Calculated properties

rubidium yttrium magnesium telluride (RbYMgTe3) [#11] by r2SCAN+rVV10 => mean Rb Bader volume 29.8 Å³, mean Y Bader volume 16.7 Å³, mean Mg Bader volume 7.0 Å³, mean Te Bader volume 53.3 Å³